{"formula": "MgRh2Si", "sg": "P4/mmm", "case": "zinc substituting for magnesium, 1 in every 8 substituted", "xc": "PBEsol", "electronic DOS in a window of about ±0.4 eV centered on the Fermi energy [states/eV per atom]": 0.331}
{"formula": "Mg3AuN", "sg": "Pm-3m", "xc": "HSEsol", "electronic DOS in a window of about ±0.4 eV centered on the Fermi energy [states/eV per atom]": 0.264}
{"formula": "CaZnGe", "sg": "P31m", "xc": "LDA", "electronic DOS in a window of about ±0.4 eV centered on the Fermi energy [states/eV per atom]": 0.169}
{"formula": "Nb3Mn8Si", "sg": "P3m1", "case": "neutral niobium-site vacancy (next to 12 Mn, 3 Nb and 1 Si), 36 atoms per supercell", "xc": "optPBE-vdW", "remark": "doubtful", "electronic DOS in a window of about ±0.4 eV centered on the Fermi energy [states/eV per atom]": 1.340, "spin polarization around the Fermi energy [%]": 6.82, "total magnetic moment per cell [Bohr magnetons]": 9.218, "largest single-site spin moment (m_max) [Bohr magnetons]": 1.521}
{"formula": "NbB2", "sg": "P-3m1", "case": "oxygen substituting for boron, 1 in every 36 substituted", "xc": "PBEsol", "electronic DOS in a window of about ±0.4 eV centered on the Fermi energy [states/eV per atom]": 0.322}
{"formula": "MgRhNiIn", "sg": "F-43m", "xc": "PBEsol", "electronic DOS in a window of about ±0.4 eV centered on the Fermi energy [states/eV per atom]": 0.442}
{"formula": "V4Mo3Co", "sg": "P4/mmm", "case": "Ta substituting for Mo (8-fold site), 1 in 12", "xc": "r2SCAN", "electronic DOS in a window of about ±0.4 eV centered on the Fermi energy [states/eV per atom]": 0.828, "spin polarization around the Fermi energy [%]": 19.74, "total magnetic moment per cell [Bohr magnetons]": 5.412, "largest single-site spin moment (m_max) [Bohr magnetons]": 1.515}
{"formula": "Hf3CoSi3", "sg": "C2/m", "xc": "MS-PBEl", "remark": "doubtful: the average over energy may be far from the value at the Fermi level itself, and can even change the other way", "electronic DOS in a window of about ±0.4 eV centered on the Fermi energy [states/eV per atom]": 0.482}
{"formula": "TiFe2Al5", "sg": "I4/mmm", "case": "gallium substituting for aluminum (13-fold site), 1 in every 20 substituted", "xc": "HSE06", "remark": "doubtful: the cells may differ in a second way, such as a distortion that only some of them made, so their differences needn't come from the stated change", "electronic DOS in a window of about ±0.4 eV centered on the Fermi energy [states/eV per atom]": 0.247, "spin polarization around the Fermi energy [%]": -4.18, "total magnetic moment per cell [Bohr magnetons]": 18.8, "largest single-site spin moment (m_max) [Bohr magnetons]": 2.845}
{"formula": "In5GaP2Sb4", "sg": "P1", "case": "tin substituting for indium (site 3 of 5), 1 in every 10 substituted", "xc": "r2SCAN-L", "electronic DOS in a window of about ±0.4 eV centered on the Fermi energy [states/eV per atom]": 0.167}
{"formula": "SnSiGe2", "sg": "P3m1", "xc": "LDA", "electronic DOS in a window of about ±0.4 eV centered on the Fermi energy [states/eV per atom]": 0.149}
{"formula": "HfZrCN", "sg": "P3m1", "case": "phosphorus substituting for carbon (site 1 of 3), with 8.33% phosphorus", "xc": "SG4", "electronic DOS in a window of about ±0.4 eV centered on the Fermi energy [states/eV per atom]": 0.259}